Simulation summary

Within rev-vdW-DF2, monolayer PtSSe on monolayer GaS, S-Pt-Se from the bottom, in AbbA AcB stacking (site order bottom to top, uppercase = anion, coherently strained layers) (remark: not checked against measurements; sensitive to the choice of valence shells) is found to have a ΔE vs. AbbA BaC stacking of 73.19 meV per unit cell and a perpendicular distance between facing atomic planes of neighbouring layers of 3.667 Å.